rev-vdW-DF2 predicts that a Ga(Sn) center (3-fold site) in tritin tetroxide (Sn3O4) (P21/c, no. 14) (on 1 of 12 sublattice sites) (remark: doubtful: differences from other cells or methods may come from unequal k-meshes, smearings or other settings) has a maximum local spin moment of 0.288 μ_B.
LDA+U gives the F5 Ni1 Y1 (100) surface (C2/c, no. 15) (8.1 Å thick) (remark: not the ground state) a maximum local spin moment of 1.778 μ_B.
r²SCAN predicts that Cd8 Ge1 P15 Sr12 (Cm, no. 8) (remark: doubtful: the moment doesn't fit the electron count, so bands are partly filled on this k-mesh) has a maximum local spin moment of 0.088 μ_B.
r²SCAN gives Cr1 Cu4 Fe1 Se8 Si2 (Amm2, no. 38) (remark: doubtful) a maximum local spin moment of 3.801 μ_B.